GaAl2PAs2 (No. 156) was studied in ωB97X, where its volume per atom equals 22.0 Å3/atom.
NaLi3Cu4S4 (No. 12) was studied in r2SCAN meta-GGA, where its volume per atom equals 15.5 Å3/atom.